First-principles data

formula; space group; case; functional; remark; result
Al2Y; Fd-3m, No. 227; Y_{Al} center; r²SCAN; -; "defect relaxation volume (192-site supercell) 20.6 Å3; nearest defect atom–Al distance 2.89 angstrom"
C54-titanium disilicide; -; Ti_{Si} center; RPBE; not checked against measurements; "defect relaxation volume 5.9 Å3; rate of change of formation energy with (001) in-plane biaxial tensile strain -27 meV/%; strain coefficient of the formation energy for uniaxial stress along [100], tension positive -22 meV/%"
InGaZnO4 (IGZO); P2/m, No. 10; Fe_{i} center, cation-ordered cell, lowest-energy image of the migration path; HSE06; "a rival form or path lies close; not checked against measurements"; "trace of the relaxation volume tensor for q = +2, E_F at the VBM 22.1 Å3; defect relaxation volume in charge state +2 at E_F = E_CBM 29.5 Å3"
beta-gallium(III) oxide; C2/m, No. 12; nearest-neighbor O_{i}–H_{i} pair, lowest-energy configuration for each charge state; r²SCAN; not checked against measurements; "trace of the relaxation volume tensor for q = +1, E_F at the VBM 10.8 Å3; defect relaxation volume in charge state +1 at E_F = E_CBM 18.0 Å3; rate of change of the formation energy with equibiaxial tensile strain in (001), charge +1, Fermi level at the top of the valence band -183 meV/%; dE_f/dε (uniaxial stress ∥ [100], tensile ε > 0, q = +1, E_F = E_VBM) -17 meV/%"